Simulation summary

We ran harmonic transition-state theory on RPBE//rev-vdW-DF2 on the reaction CF3CHO* → CF3CO* + H* on Ir(111) precovered with 3.9 N per nm² (1.03 nm² cell) (remark: any barrier to entering the layer is left out) and found that its log10 of the reactive sticking probability at 300 °C, assuming no blocking by the layer is -9.6.
We ran harmonic transition-state theory on optB88-vdW//rev-vdW-DF2 on the reaction Cu(hfac)(vtms)* → Cu(vtms)* + hfac* on Al-terminated θ-CuAl2(001) precovered with 5.5 C2H5 per nm² (1.83 nm² cell, hfac: hexafluoroacetylacetonate, vtms: vinyltrimethylsilane, SiC5H12) (remark: the same calculation in rev-vdW-DF2 missed its lab check on clean surfaces' barriers; the surface itself rearranges; the layer rearranges into a higher form than its reference, and a lower one may exist; any barrier to entering the layer is left out; no saddle was found on the path; may be too fast, as any rise to the separated fragments isn't counted) and found that its log10 of the reactive sticking probability at 300 °C, assuming no blocking by the layer is -6.9.
When CH3OH(ads) → CH2OH(ads) + H(ads) on Mo(321) at a CH2CHCH2 precoverage of 2.7 nm⁻² (1.11 nm² cell) is calculated with harmonic transition-state theory on RPBE//rev-vdW-DF2 (remark: the layer rearranges into a higher form than its reference, and a lower one may exist; any barrier to entering the layer is left out), the log10 of the reactive sticking probability at 300 °C, assuming no blocking by the layer is -13.2.
When the reaction Sc(Me-amd)Cp2* → Sc(CH3NC(CH3)NCH2)Cp2* + H* on Al/Sc-terminated Al3Sc(111) precovered with 2.0 (Cp) per nm² (2.03 nm² cell, Me-amd: N,N'-dimethylacetamidinate) is calculated with harmonic transition-state theory on r2SCAN+rVV10//rev-vdW-DF2 (remark: the same calculation in rev-vdW-DF2 missed its lab check on clean surfaces' barriers; any barrier to entering the layer is left out; may be too fast, as any rise to the separated fragments isn't counted), the log10 of the reactive sticking probability at 300 °C, assuming no blocking by the layer is -7.5.
We ran harmonic transition-state theory on rev-vdW-DF2 on the reaction AlI3* → AlI2* + I* on Al-terminated γ-TiAl(110) precovered with 17.5 F per nm² (1.37 nm² cell) (remark: this method missed its lab check on clean surfaces' barriers; the layer has a lower arrangement that the search missed; the surface itself rearranges; the layer rearranges into a lower form than its reference; the search may have missed a lower arrangement of the layer; may include a further rebuilding of the surface; the path may rise further; any barrier to entering the layer is left out; only an estimate, as no saddle converged; may be too fast, as any rise to the separated fragments isn't counted) and found that its log10 of the reactive sticking probability at 300 °C, assuming no blocking by the layer is -0.2.
When the reaction Mo((CH3)3CN)2(N(CH3)2)2* → Mo(CH3C(CH2)(CH3)N)((CH3)3CN)(N(CH3)2)2* + H* on Si-terminated tetragonal MoSi2(112) precovered with 3.6 I per nm² (1.65 nm² cell) is calculated with harmonic transition-state theory on optB88-vdW//rev-vdW-DF2 (remark: the same calculation in rev-vdW-DF2 missed its lab check on clean surfaces' barriers; the barrier may be too high, as the path starts above the reactants' lowest state; any barrier to entering the layer is left out; may be too fast, as any rise to the separated fragments isn't counted), the log10 of the reactive sticking probability at 300 °C, assuming no blocking by the layer is -4.5.
We ran harmonic transition-state theory on RPBE//rev-vdW-DF2 on the reaction HCHO* → HCO* + H* on Ru(0001) precovered with 1.9 chd per nm² (1.59 nm² cell, chd: 1,3-cyclohexadiene) (remark: any barrier to entering the layer is left out) and found that its log10 of the reactive sticking probability at 300 °C, assuming no blocking by the layer is -0.5.
We ran harmonic transition-state theory on RPBE//rev-vdW-DF2 on the reaction Rh(C2H4)2(acac)* → Rh(C2H4)(acac)* + C2H4* on Rh(111) precovered with 23.5 B per nm² (1.57 nm² cell, acac: acetylacetonate) (remark: the layer has a lower arrangement that the search missed; the surface itself rearranges; the search may have missed a lower arrangement of the layer; may be too fast, as any rise to the separated fragments isn't counted) and found that its log10 of the reactive sticking coefficient at 300 °C is -8.7.
We ran harmonic transition-state theory on rev-vdW-DF2 on the splitting of surface-bound NbBr5 into adsorbed NbBr4 and one bromine adatom on the silicon-terminated (10-12) face of NbSi2 precovered with 7.8 chlorine atoms per square nanometer (1.53 nm² cell) (remark: this method missed its lab check on clean surfaces' barriers; the layer has a lower arrangement that the search missed; the surface itself rearranges; the layer rearranges into a higher form than its reference, and a lower one may exist; any barrier to entering the layer is left out; may be too fast, as any rise to the separated fragments isn't counted) and found that its log10 of the reactive sticking probability at 300 °C, assuming no blocking by the layer is -6.0.
We ran harmonic transition-state theory on rev-vdW-DF2 on the reaction Al(CH3)2Cl* → Al(CH3)Cl* + CH3* on Al/Ni-terminated NiAl(110) precovered with 3.2 PF3 per nm² (0.94 nm² cell) (remark: this method missed its lab check on clean surfaces' barriers; may be too fast, as any rise to the separated fragments isn't counted) and found that its log10 of the reactive sticking probability at 300 °C, assuming no blocking by the layer is -2.1.
When the reaction Co(tmeda)Cl2* → Co(CH3N(CH2)CH2CH2N(CH3)CH3)Cl2* + H* on Co/Si-terminated CoSi(100) precovered with 14.1 Si per nm² (1.56 nm² cell, tmeda: tetramethylethylenediamine) is calculated with harmonic transition-state theory on RPBE//rev-vdW-DF2 (remark: the surface itself rearranges; may be too fast, as any rise to the separated fragments isn't counted), the log10 of the reactive sticking coefficient at 300 °C is -16.7.
We ran harmonic transition-state theory on rev-vdW-DF2 on the reaction RuCl2(CO)3* → RuCl2(CO)2* + CO* on Ru/Si-terminated CsCl-type RuSi(110) precovered with 5.1 Cl per nm² (0.97 nm² cell) (remark: this method missed its lab check on clean surfaces' barriers; the saddle has no imaginary mode on a rigid slab; the layer rearranges into a higher form than its reference, and a lower one may exist; may be too fast, as any rise to the separated fragments isn't counted) and found that its log10 of the reactive sticking probability at 300 °C, assuming no blocking by the layer is 0.0.
When HF* decomposition into F* + H* on aluminum/iridium-terminated IrAl(110) with 11.7 F per nm² already adsorbed (1.02 nm² cell) is calculated with harmonic transition-state theory on rev-vdW-DF2 (remark: this method missed its lab check on clean surfaces' barriers; the layer has a lower arrangement that the search missed; the surface itself rearranges; counts from the reactant's rearranged layer; the top may be too high, as its layer is in a higher form than the reactant's; may include a further rebuilding of the surface; any barrier to entering the layer is left out), the log10 of the reactive sticking probability at 300 °C, assuming no blocking by the layer is -2.2.
We ran harmonic transition-state theory on rev-vdW-DF2 on the splitting of surface-bound MoI4 into adsorbed MoI3 and one iodine adatom on the silicon-terminated (110) face of Mo3Si precovered with 14.8 hydrogen atoms per square nanometer (1.35 nm² cell) (remark: this method missed its lab check on clean surfaces' barriers; the layer rearranges into a higher form than its reference, and a lower one may exist; may be too fast, as any rise to the separated fragments isn't counted) and found that its log10 of the reactive sticking probability at 300 °C, assuming no blocking by the layer is 0.0.
We ran harmonic transition-state theory on r2SCAN+rVV10//rev-vdW-DF2 on the reaction H2* → 2 H* on Si-terminated C54-TiSi2(111) precovered with 10.3 Cl per nm² (1.36 nm² cell) (remark: the same calculation in rev-vdW-DF2 missed its lab check on clean surfaces' barriers; the layer has a lower arrangement that the search missed; the barrier may be far too high, as the path may not begin at the reactant's lowest pose; the surface itself rearranges; counts from the reactant's rearranged layer; the top may be too high, as its layer is in a higher form than the reactant's; may include a further rebuilding of the surface) and found that its log10 of the reactive sticking probability at 300 °C, assuming no blocking by the layer is -5.1.
When SiH2Cl2* dissociation to SiH2Cl* + Cl* over Si-precovered, Si-terminated NiSi2(111) (15.6 adatoms/nm²) (1.15 nm² cell) is calculated with harmonic transition-state theory on RPBE//rev-vdW-DF2, the log10 of the reactive sticking coefficient at 300 °C is -13.0.
We ran harmonic transition-state theory on RPBE//rev-vdW-DF2 on the reaction AlCl3* → AlCl2* + Cl* on Al-terminated Al3Ta(110) precovered with 7.2 Br per nm² (1.4 nm² cell) (remark: the layer has a lower arrangement that the search missed; the surface itself rearranges; may include a further rebuilding of the surface; any barrier to entering the layer is left out; may be too fast, as any rise to the separated fragments isn't counted) and found that its log10 of the reactive sticking probability at 300 °C, assuming no blocking by the layer is -12.6.
When the reaction Ni(iPr-dad)2* → Ni(iPr-dad)* + iPr-dad* on Ni/Si-terminated NiSi(111) precovered with 0.6 iPr-dad per nm² (1.54 nm² cell, iPr-dad: 1,4-diisopropyl-1,4-diazabutadiene) is calculated with harmonic transition-state theory on rev-vdW-DF2 (remark: this method missed its lab check on clean surfaces' barriers; the layer rearranges into a higher form than its reference, and a lower one may exist; any barrier to entering the layer is left out; DFT didn't follow the whole path; may be too fast, as any rise to the separated fragments isn't counted), the log10 of the reactive sticking probability at 300 °C, assuming no blocking by the layer is -2.4.
We ran harmonic transition-state theory on r2SCAN+rVV10//rev-vdW-DF2 on TaCl5* dissociation to TaCl4* + Cl* over Si-precovered, Si-terminated TaSi2(10-12) (11.8 adatoms/nm²) (1.53 nm² cell) (remark: the same calculation in rev-vdW-DF2 missed its lab check on clean surfaces' barriers; may be too fast, as any rise to the separated fragments isn't counted) and found that its log10 of the reactive sticking coefficient at 300 °C is 0.0.
When the reaction HCl* → Cl* + H* on Ni-terminated δ-Ni2Si(100) (axes b < a < c) precovered with 2.9 PF3 per nm² (1.05 nm² cell) is calculated with harmonic transition-state theory on RPBE//rev-vdW-DF2 (remark: any barrier to entering the layer is left out), the log10 of the reactive sticking probability at 300 °C, assuming no blocking by the layer is -3.4.